{"compound": "a-InGaZnO₄ (cooling rate 270 K/ps)", "system": "hydroxyl's O at interstitial H (charge -1; with two electrons trapped on metals)", "method": "LAK on r²SCAN geometries", "remark": "such values missed their lab check; a learned potential made the glass; some sites may ionize in a larger cell; some sites aren't minima in HSE06; most sites include a lasting rearrangement of the glass; most sites are probably less stable than at charge +1", "size of the quadrupole coupling C_Q of ¹⁷O (mean over the 6 sites where it's bonded to 2 In and 1 Zn) [MHz]": 5.09, "size of the quadrupole coupling C_Q of ¹⁷O (mean over the 5 sites where it's bonded to 1 In and 2 Zn) [MHz]": 5.90}
{"compound": "pristine monoclinic ZrO₂(-111)", "system": "O atom (bonded to C, and to Zr of the surface) of intact adsorbed CF3COOH, surface concentration Γ = 0.75 nm⁻²", "method": "r²SCAN ΔSCF on r²SCAN+rVV10 geometries", "remark": "not checked against measurements; at best metastable, as a reacted form is lower; a bond of the surface opens", "core-level O 1s binding-energy shift (relative to O bonded to C in gaseous CF3COOH) [eV]": -3.00, "initial-state part of the O 1s shift (relative to O bonded to C in gaseous CF3COOH) [eV]": -0.93, "final-state (screening) part of the O 1s shift (relative to O bonded to C in gaseous CF3COOH) [eV]": -2.07}
{"compound": "amorphous In-Ga-Zn oxide (In:Ga:Zn = 1:1:4)", "system": "Ga atom (bonded to 4 O at 1.81 to 1.89 Å) (the lower in coupling of 2 such), defect-free, quenched sample 5", "method": "DFT (r2SCAN)", "remark": "such values missed their lab check; a learned potential made the glass", "quadrupole coupling C_Q of ⁷¹Ga [MHz]": -12.7, "field-gradient asymmetry η": 0.59}
{"compound": "rearranged form of amorphous Al2O3 with F, then modified (O replaced by 2 F: 1.8 per nm²)", "system": "recoil ejection of AlF from the surface, 13.15 eV kick of the AlF group as a whole away from the surface along its normal, attached through 1 Al-O and 3 Al-F bonds, Al 1.46 Å below the topmost atom, 1.11 nm² cell at 0 K, one trajectory, fragment = kicked atoms with any co-departing ligands, minus dropped ones", "method": "r²SCAN molecular dynamics", "remark": "a learned potential made the glass", "force pulling the departing fragment back (at 100.76 fs) [eV/Å]": -0.73, "force pulling the departing fragment back (at 121.87 fs) [eV/Å]": 0.97}
{"compound": "clean Cu₂O(111) surface", "system": "ordered monolayer of the sulfonic acid C6H6O3S (R-SO3H → RSO3* + H*, R = phenyl, H* on a surface anion), 4.84 molecules/nm², 3 per cell", "method": "BEEF-vdW on rev-vdW-DF2 geometries", "remark": "not checked against measurements; a non-stoichiometric surface may be more stable; not every molecule is bonded to the surface; protons moved, so the layer isn't quite the equation's product; includes a rearrangement of the surface", "reaction energy per molecule (from the uncoated surface and the gas, negative if favourable) [eV]": -1.58}
{"compound": "AlN", "system": "ruthenium on the aluminum site, charge 0, spin 1/2, about C1 symmetry, nucleus: N with 3 Al at 1.84 to 1.88 Å and 1 Ru at 2.02 Å, 2.02 Å from the atom with the most spin, the higher in isotropic coupling's size of 2 such", "method": "PBEsol on HSE06 geometries", "isotropic ¹⁴N hyperfine coupling a [MHz]": 7.11, "axial ¹⁴N hyperfine coupling b (A∥ = a + 2b) [MHz]": 4.38, "quadrupole coupling eQVzz/h of ¹⁴N [MHz]": -0.96, "net spin on the atom (in its Voronoi cell) [electrons]": 0.084}
{"compound": "hydroxylated rutile SnO₂(110) with 4.7 terminal and 4.7 bridging OH groups per nm²", "system": "reaction O-GaCl2* + H2O → O-GaCl(OH)* + HCl (co-reactant's ligand exchange; following O-H* + GaCl3 → O-GaCl2* + HCl; the grafted Ga is bonded to one O and one OH of the surface), in-plane supercell area 1.29 nm²", "method": "r²SCAN+rVV10", "remark": "sensitive to the slab's thickness", "length of the new Ga-O bond in the product [Å]": 1.81}
{"compound": "the gas-phase ligand exchange NbH3Cp2 + Zn(C2H5)2 → NbH2(C2H5)Cp2 + ZnH(C2H5)", "method": "PBE0-D3(BJ)//ωB97X-D3(BJ)", "remark": "not checked against measurements", "activation enthalpy at 298 K (from separated reactants, singlet path) [kJ/mol]": 126.9}
{"compound": "TaS₃", "space_group": "C2/m, no. 12", "system": "r2SCAN-optimized geometry with lattice parameters b < c < a", "method": "LAK + Boltzmann transport with a constant relaxation time", "remark": "the same calculation in r2SCAN missed its lab check on Hall coefficients for a constant mean free path; without dispersion, so weakly bound layers or chains may lie too far apart; the mean Hall coefficient's sign depends on the scattering that is assumed; may not be converged; so anisotropic that a polycrystal's value can lie far from the mean; numerically unsure, as it hardly conducts in one direction", "ordinary weak-field Hall coefficient at 295 K (negative if electron-like) (averaged over directions) [×10⁻¹⁰ m³/C]": -22.0}
{"compound": "gas-phase H₂S activation by RhCl(CO) through oxidative addition to yield RhH(SH)Cl(CO)", "method": "transition-state theory with Eckart tunneling on CCSD(T)//ωB97X-D3(BJ)", "remark": "the same calculation in ωB97M-V missed its lab check on rates; in ωB97M-V at 300 °C it's limited by collisions, so only an upper bound; needs a change of spin, so may be far slower; another path, which needs no crossing of spins, may set the rate; overstated, as the saddle lies below the reactants; may be far slower at low pressure; its basis overbinds saddles with such heavy atoms, so the barrier is probably too low", "log10 of the rate constant in cm³ molecule⁻¹ s⁻¹ (100 °C, singlet path, high-pressure limit)": -9.4, "log10 of the rate constant in cm³ molecule⁻¹ s⁻¹ (200 °C, singlet path, high-pressure limit)": -9.3, "log10 of the rate constant in cm³ molecule⁻¹ s⁻¹ (300 °C, singlet path, high-pressure limit)": -9.3, "log10 of the rate constant in cm³ molecule⁻¹ s⁻¹ (400 °C, singlet path, high-pressure limit)": -9.3}
{"compound": "hydroxylated m-HfO₂(-111) with 2.3 terminal and 2.3 bridging OH groups per nm²", "system": "band of the Ru-C stretch of CH bonded to two C and Ru (2 modes per cell) at the reacting site after the step O-H* + Ru(EtCp)(dmpd) → O-Ru(EtCp)* + Hdmpd (dmpd = 2,4-dimethylpentadienyl), 1.3 nm² per periodic cell", "method": "rev-vdW-DF2", "remark": "such values missed their lab check in r2SCAN+rVV10; the product may have lower forms", "harmonic wavenumber (intensity-weighted mean) [cm-1]": 421}
{"compound": "Si-substituted BAs (F-43m, B-site dopant fraction 3.12%, dopant concentration 1.1×10²¹ cm⁻³)", "system": "neutral dopants in a periodic supercell, undoped r2SCAN lattice parameters, without SOC", "method": "DFT (r2SCAN)", "remark": "not checked against measurements", "Fermi level above the conduction band edge (undoped host with as many electrons in rigid bands) [eV]": 0.301, "density of states at the Fermi level (undoped host with as many electrons in rigid bands) [per eV per cm³]": 6.7e+21}
{"compound": "COOH on Ir(111) at an initial Cp coverage of 1.9 nm⁻²", "system": "slab cell with a surface area of 1.61 nm²", "method": "r²SCAN+rVV10//rev-vdW-DF2", "remark": "the same calculation in rev-vdW-DF2 missed its lab check on clean surfaces; the layer has a lower arrangement that the search missed", "formation energy (against H2O(g), CH4(g) and H2(g)) [eV]": 1.05}
{"compound": "gas-phase electron-attachment dissociation of InCl₂[N(SiMe3)2] into InCl₂ + [N(SiMe3)2]⁻", "system": "hmds: bis(trimethylsilyl)amido", "method": "ωB97M-V//ωB97X-D3(BJ)", "remark": "not checked against measurements", "thermochemical threshold energy at 0 K [eV]": 0.75}
{"compound": "gaseous W(CO)5(PMe3)⁺", "system": "doublet, cation of: pentacarbonyl(trimethylphosphine)tungsten", "method": "ωB97X-D3(BJ)", "zero-point energy [eV]": 4.263}
{"compound": "aqueous acid–base equilibrium [Ru(C₁₀H₁₃N₂O₈)(H₂O)] ⇌ H⁺ + [Ru(C₁₀H₁₂N₂O₈)(H₂O)]⁻", "system": "ligand, in any protonation state: ethylenediaminetetraacetate", "method": "ωB97M-V/SMD//B3LYP-D4 with no outer waters and a literature proton hydration energy", "remark": "this method missed its lab check; the method's mean absolute error on like measurements is 4.1 log units", "pKa at 25 °C": 0.7, "standard Gibbs energy of reaction at 25 °C [kJ/mol]": 4.3}